First-principles data

AlIn5N3As3 [P3m1], +3% [0001]/[11-20] shear strain by PET-OMat-S (machine-learned potential) → strain energy E_s 1.199 meV atom⁻¹, shear stress 0.663 GPa
Pt3ZrSr2Sb4 [P-4m2], +1.2% equibiaxial strain in (001) by CHGNet 0.3.0 (machine-learned potential) (remark: doubtful: it relaxed to a cell whose proportions differ from the given one's by over 8%) → strain energy E_s 1.265 meV atom⁻¹, mean in-plane normal stress in the tension-positive convention 0.635 GPa